At the r2SCAN meta-GGA level, PZT 75/25 (I4mm, #107) shows a net magnetization of 0.00 μB per atom.
At the r2SCAN meta-GGA level, ScHf6TaGe16 (C2, #5) shows a net magnetization of 0.00 μB per atom.
At the r2SCAN+U level, Ni37MnO38 (R-3, #148) shows a net magnetization of 0.04 μB per atom.
According to r2SCAN+rVV10, K5Bi4RhSe2S8 (R-3m, #166) has a net magnetization of 0.00 μB per atom.